Formula	Space group	System	Method	Remark	net spin moment [Bohr magnetons per atom]
Lu2IrCo	P4/mmm	-	r²SCAN+SOC	-	0.1
intermetallic Fe5Ni6Al	Immm	-	HSE03	-	1.6
intermetallic UNiBi2	P4/nmm	-	GGA-PBEsol	not the ground state	0.5
RhCo3	P-6m2	-1% uniaxial strain along [0001]	r²SCAN+rVV10	-	1.5
V2IrNi2Si4	P3m1	-	SCAN+rVV10	-	0.2
intermetallic CoCuAuNi2	P4mm	(001)-plane biaxial strain: -0.8%	HSE	doubtful: the cell isn't fully relaxed	0.8
MnIr3Al2	P-3m1	at 15 GPa	vdW-DF-C09	-	0.7
intermetallic Ni2Fe2Co2Pd	Pm	ordering with Pm symmetry, 46% of pairs unlike	r²SCAN	-	1.6